AuPtRhSc (Pmmm) by PBEsol+DMFT => largest lasting moment of a d shell in the paramagnet 0.149 μB, largest instantaneous moment of a d shell 1.188 μB, mass enhancement of the quasiparticles 1.123
Ga₂AlMo₃Sb₃ (Fmm2), -0.8% biaxial strain in the (100) plane by PBEsol+DMFT => largest lasting moment of a d shell in the paramagnet 0.058 μB, largest instantaneous moment of a d shell 1.721 μB, mass enhancement of the quasiparticles 1.084
AlRh₂Ta (P4/mmm), on the lattice of WRh2Al by PBEsol+DMFT => largest lasting moment of a d shell in the paramagnet 0.007 μB, largest instantaneous moment of a d shell 1.180 μB, mass enhancement of the quasiparticles 1.038
VP₂ (C2/m), +1.6% uniaxial strain along [001], other dimensions held by PBEsol+DMFT => largest lasting moment of a d shell in the paramagnet 0.059 μB, largest instantaneous moment of a d shell 1.794 μB, mass enhancement of the quasiparticles 1.163